Calculated properties

Q: What does PBEsol give for trizirconium tetranitride (Zr<sub>3</sub>N<sub>4</sub>) (I-43d)?
A: The density is 5.025 g/cm³, the mean distance to the nearest neighbour is 2.063 Å, the lattice constant a is 7.582 Å and the mean distance from the Zr site to its 4 nearest neighbours is 2.063 Å.
Experiment gives Zr3N4 (phase not stated) a density of 5.9 g/cm³.

Task: estimate the PBE result for rhombohedral potassium metaniobate (R3m).
Answer: density 4.453 g/cm³, mean distance to the nearest neighbour 2.069 Å, lattice constant a 5.737 Å, lattice constant c 7.065 Å and mean distance from the K site to its 6 nearest neighbours 2.826 Å
In experiments on KNbO3 (distorted perovskite, Amm2), the density is 4.62 g/cm³.

Q: What does PBE+D3(BJ) give for Ga1 S2 Se2 Ta1 (P2/m)?
A: The density is 6.126 g/cm³, the mean distance to the nearest neighbour is 2.482 Å, the lattice constant a is 5.767 Å, the lattice constant b is 3.482 Å, the lattice constant c is 6.386 Å and the β of the conventional cell is 92.25 °.

Q: What does PBEsol give for cubic barium metatitanate (Pm-3m) (-0.75% equibiaxial strain in (110))?
A: The density is 6.188 g/cm³, the mean distance to the nearest neighbour is 2.146 Å, the shortest distance from Ti to its first shell of neighbours is 1.977 Å, the longest distance from Ti to its first shell of neighbours is 1.989 Å and the strain normal to the (110) plane is 0.442 %.
Measurements on unstrained BaTiO3 (cubic perovskite, Pm-3m) find a density of 6 g/cm³ (approximate).

Task: estimate the PBE result for Si3GeO8 (Pmm2).
Answer: density 4.660 g/cm³, mean distance to the nearest neighbour 1.788 Å, lattice constant a 6.079 Å, lattice constant b 6.082 Å, lattice constant c 5.492 Å and mean distance from the Ge site to its 6 nearest neighbours 1.878 Å

Task: estimate the PBE result for Al1 Co1 Mn1 Ta1 (F-43m) (under uniaxial strain of +1.5% in the [110] direction).
Answer: density 10.07 g/cm³, mean distance to the nearest neighbour 2.566 Å, shortest distance from Co to its first shell of neighbours 2.564 Å, longest distance from Co to its first shell of neighbours 2.601 Å and mean transverse strain -0.364 %

Task: estimate the PBE result for Bi1 Fe1 (Cmcm) (remark: not the ground state).
Answer: density 10.65 g/cm³, mean distance to the nearest neighbour 2.759 Å, lattice constant a 3.953 Å, lattice constant b 7.610 Å, lattice constant c 5.488 Å and mean distance from the Bi site to its 6 nearest neighbours 2.778 Å

Task: estimate the PBEsol result for Fe1 Pd1 (R-3m).
Answer: density 10.11 g/cm³, mean distance to the nearest neighbour 2.647 Å, lattice constant a 2.675 Å, lattice constant c 12.90 Å and mean distance from the Pd site to its 12 nearest neighbours 2.661 Å

Task: estimate the PBE+D3(BJ) result for Be2BiCl (P3m1).
Answer: density 5.362 g/cm³, mean distance to the nearest neighbour 2.283 Å, lattice constant a 4.218 Å, lattice constant c 5.276 Å and mean distance from the Cl site to its 4 nearest neighbours 2.351 Å

Task: estimate the PBEsol result for CsCuSnN2 (P-4m2).
Answer: density 5.823 g/cm³, mean distance to the nearest neighbour 2.345 Å, lattice constant a 3.761 Å, lattice constant c 6.917 Å and mean distance from the Cu site to its 4 nearest neighbours 2.177 Å

Task: estimate the PBEsol result for Hf1 Nb3 Si4 (Pm).
Answer: density 7.628 g/cm³, mean distance to the nearest neighbour 2.509 Å, lattice constant a 5.062 Å, lattice constant b 3.732 Å, lattice constant c 6.562 Å and β of the conventional cell 90.53 °

Task: estimate the PBEsol result for S5 Ta1 V1 (I4mm).
Answer: density 2.994 g/cm³, mean distance to the nearest neighbour 2.215 Å, lattice constant a 6.255 Å, lattice constant c 11.12 Å and mean distance from the S site to its 2 nearest neighbours 2.269 Å